DFT results

- Al10MgO16 (space group Cm, no. 8): r²SCAN net magnetization 0.00 Bohr magnetons per atom
- In2ZnGeN4 (space group Pmn2_1, no. 31): r²SCAN net magnetization 0.00 Bohr magnetons per atom